| compound | case | theory | remark | result |
|---|---|---|---|---|
| WOF4(ads) → WOF3(ads) + F(ads) on WSi2(112) (tetragonal, Si termination, W precoverage 18.5 nm⁻²) | 1.24 nm² cell | r2SCAN+rVV10//rev-vdW-DF2 | the same calculation in rev-vdW-DF2 missed its lab check on clean surfaces' barriers; the layer is metastable; only an estimate, as no saddle converged | transition-state level on the energy profile, with the gas-phase reactant as zero -6.35 eV |
| the reaction Si2Cl6* → SiCl2SiCl3* + Cl* on Si-terminated TaSi2(10-12) precovered with 2.6 N(CH3)2 per nm² | 1.53 nm² cell | RPBE//rev-vdW-DF2 | - | transition-state level on the energy profile, with the gas-phase reactant as zero 1.66 eV; transition-state energy relative to that on the clean surface, both referenced to the gas phase 0.51 eV |
| CH3CH(CH3)OH* → CH3CH(CH2)OH* + H* on Rh(111) precovered with 9.9 F/nm² | 1.01 nm² cell | RPBE//rev-vdW-DF2 | any barrier to entering the layer is left out | transition-state level on the energy profile, with the gas-phase reactant as zero 0.80 eV |
| surface reaction CH3CH2I_ads → CH3CHI_ads + H_ads on Ir(111) with 7.8 × 10¹⁴ cm⁻² of preadsorbed CO | 1.03 nm² cell | r2SCAN+rVV10//rev-vdW-DF2 | the same calculation in rev-vdW-DF2 missed its lab check on clean surfaces' barriers; the barrier may be too high, as the path starts above the reactants' lowest state; the layer rearranges into a higher form than its reference, and a lower one may exist | transition-state level on the energy profile, with the gas-phase reactant as zero 0.44 eV; transition-state energy relative to that on the clean surface, both referenced to the gas phase 1.08 eV |
| adsorbed NH3 → adsorbed NH2 + adsorbed H on Ru(10-15) bearing 1.2 adsorbed chd per nm² | 1.69 nm² cell, chd: 1,3-cyclohexadiene | r2SCAN+rVV10//rev-vdW-DF2 | the same calculation in rev-vdW-DF2 missed its lab check on clean surfaces' barriers; any barrier to entering the layer is left out | transition-state level on the energy profile, with the gas-phase reactant as zero -0.26 eV |
| Al(CH3)2Cl* ⟶ Al(CH3)2* + Cl* on a 2.5 nm⁻² EtCp-precovered, Al-terminated RuAl(100) surface | 1.61 nm² cell | optB88-vdW//rev-vdW-DF2 | the same calculation in rev-vdW-DF2 missed its lab check on clean surfaces' barriers; the saddle has no imaginary mode on a rigid slab; the layer rearranges into a higher form than its reference, and a lower one may exist; the search may have missed a lower arrangement of the layer; any barrier to entering the layer is left out | transition-state level on the energy profile, with the gas-phase reactant as zero -0.62 eV |
| surface reaction CH3CH(CH3)OH_ads → CH3C(CH3)OH_ads + H_ads on Mo(110) with 1.7 × 10¹⁴ cm⁻² of preadsorbed C6H6 | 1.75 nm² cell | r2SCAN+rVV10//rev-vdW-DF2 | the same calculation in rev-vdW-DF2 missed its lab check on clean surfaces' barriers; any barrier to entering the layer is left out | transition-state level on the energy profile, with the gas-phase reactant as zero 0.03 eV |
| dissociation of adsorbed SiH3N(CH3)2 into adsorbed SiH2N(CH3)2 and H on PF3-precovered Ni/Si-terminated NiSi(111) (2.6 PF3/nm²) | 1.16 nm² cell | rev-vdW-DF2 | this method missed its lab check on clean surfaces' barriers; the saddle has no imaginary mode on a rigid slab; the layer rearranges into a higher form than its reference, and a lower one may exist | transition-state level on the energy profile, with the gas-phase reactant as zero -0.75 eV |